Formula & System & Functional & Remark & Anion vertical detachment energy [eV] \\
\hline
gaseous FeBr(CO)3 & name: bromotricarbonyliron & CCSD(T)//ωB97X-D3(BJ) & not checked against measurements; spin-contaminated & 3.12 \\
gaseous C6F6 & name: hexafluorobenzene & CCSD(T)//ωB97X-D3(BJ) & not checked against measurements & 1.45 \\